Calculated properties

Formula  Space group  Functional  Absorptive part of the interband relative permittivity at 3 eV  Absorptive part of the interband relative permittivity at 5 eV
ZrAu5  P-62m  DFT-r2SCAN  17  9.9